Calculated properties

* NiAl(110) with 4.3 Br per nm² on the terrace, etch step *AlBr + *Br → AlBr2(g) (the Al is an adatom, and takes Br from the terrace), 0.92 nm² cell: r2SCAN+rVV10 (remark: not checked against measurements; the open-shell product is less sure) overall barrier (largest rise from any state to a later one, desorption included) 3.38 eV
* Ru(0001), with a quarter layer of O in hcp hollows (2×2), etch step *Ru + *OH + HBr(g) → *Ru-Br + H2O(g) (HBr turning OH into H2O; once the site has reacted with 1 HBr), 1.01 nm² cell: r2SCAN+rVV10 (remark: not checked against measurements; a barrierless path may exist; a better way to the gas may need less; a higher saddle may lie on the way; a lower path may exist; other bonds change too; the reference surface relaxed to a lower form; the saddle covers only a later part of the step; the saddle may be that of another motion) overall barrier (largest rise from any state to a later one, desorption included) 0.45 eV
* inward diffusion of O at the Al/Sc-terminated Al3Sc(111) surface, the most weakly bound atom of an adsorbed layer of 4.6 O atoms/nm² (4 per cell), with the others left on the surface, from its most stable site on the surface to that up to 2.15 Å deep: BEEF-vdW on rescaled rev-vdW-DF2 geometries (remark: not checked against measurements) overall barrier (without zero-point energy) 0.87 eV
* 5-coordinate surface site on α-AlF3(01-12), ligand transfer F* + GeCl4 → Cl* + GeFCl3, which hands Cl to a top Al atom (originally bonded to 5 F), 1.92 nm² cell: ωB97M-V//r2SCAN+rVV10 (remark: r2SCAN+rVV10 missed its lab check on barriers; a lower path may exist; the ligand ends on another atom) overall barrier (largest rise from any state to a later one, desorption included) 1.12 eV
* amorphous Ta2O5 with a surface OH concentration of 4.7 per nm², reaction O-H* + ZrCp(NMe2)3 → O-Zr(C5H5)(NMe2)2* + HNMe2 (first ligand exchange), 1.27 nm² cell: RPBE//r2SCAN+rVV10 (remark: r2SCAN+rVV10 missed its lab check on barriers; no saddle was found; one patch of a glass that a learned potential made; the barrier from the intact adsorbed state is unknown) overall barrier (largest rise from any state to a later one, desorption included) 0.00 eV
* inward diffusion of B at the Ru/Si-terminated CsCl-type RuSi(110) surface, 1.4 B atoms/nm², from its most stable site up to 2.15 Å deep to that 2.15 to 4.3 Å deep: RPBE on rescaled rev-vdW-DF2 geometries (remark: not checked against measurements; a host atom moved far off its site) overall barrier (without zero-point energy) 2.77 eV
* O diffusion into the Pt(111) surface, 2.1 O atoms/nm², from its most stable site on the surface to that up to 2.15 Å deep: RPBE on rescaled rev-vdW-DF2 geometries overall barrier (without zero-point energy) 3.37 eV
* GaF3(01-12) at its fivefold site, ligand transfer F* + SiHCl(CH3)2 → Cl* + SiHF(CH3)2, which hands Cl to a top Ga atom (originally bonded to 5 F), 2.01 nm² cell: r2SCAN+rVV10 (remark: this method missed its lab check on barriers; the ligand ends on another atom) overall barrier (largest rise from any state to a later one, desorption included) 0.80 eV
* hydroxylated α-Al2O3(1-102), with 4.1 terminal OH and 4.1 bridging OH per nm², etch step *Al + *OH + HBr(g) → *Al-Br + H2O(g) (HBr turning OH into H2O), 1.22 nm² cell: r2SCAN+rVV10 (remark: not checked against measurements; a better way to the gas may need less; no saddle was found) overall barrier (largest rise from any state to a later one, desorption included) 1.60 eV
* hydroxylated monoclinic HfO2(001), with 7.6 bridging OH per nm², reaction O-H* + WF6 → O-WF5* + HF (first ligand exchange), 1.06 nm² cell: HSE06-D3(BJ)//r2SCAN+rVV10 (remark: r2SCAN+rVV10 missed its lab check on barriers; a barrierless path may exist; includes a rearrangement after desorption; other bonds change too; the saddle may be that of another motion) overall barrier (largest rise from any state to a later one, desorption included) 0.99 eV
* Ti(0001) with a terrace F density of 0.8 per nm², etch step *TiF + *F → TiF2(g) (the Ti is an adatom, and takes F from the terrace), 1.19 nm² cell: rev-vdW-DF2//r2SCAN+rVV10 (remark: not checked against measurements; a higher saddle may lie on the way; its electronic state is in doubt; r2SCAN+rVV10's magnetism here may be an artefact; the open-shell product is less sure) overall barrier (largest rise from any state to a later one, desorption included) 4.48 eV
* OH-terminated SiO2(101) (α-cristobalite, single silanols, 4.9 OH nm⁻²), etch step (*O)3Si(OCH3) + HF(g) + H2O(g) → (*O)2SiF(OCH3) + *OH + H2O(g) (HF breaking the Si-O back bond, with H2O as the proton's relay), 1.63 nm² cell: HSE06-D3(BJ)//r2SCAN+rVV10 (remark: r2SCAN+rVV10 missed its lab check on barriers; a better way to the gas may need less) overall barrier (largest rise from any state to a later one, desorption included) 1.77 eV